With RPBE, we obtain for the K₂Pt₂In(1 0 0) surface [Immm] a non-dissociative CO₂ adsorption energy with the RPBE functional of -0.68 eV. Calculations on the CaFeO₂(101̄4) surface [R3̄m] with RPBE yield a non-dissociative CO₂ adsorption energy with the RPBE functional of -0.39 eV. Calculations on the MgV₁₀Cu₇(0 0 1) surface [C2/m] with RPBE yield a non-dissociative CO₂ adsorption energy with the RPBE functional of -0.25 eV. Calculations on the Ca₂FeCr₂TiO₈(0 1 0) surface [Pmn2₁] with RPBE yield a non-dissociative CO₂ adsorption energy with the RPBE functional of -1.71 eV.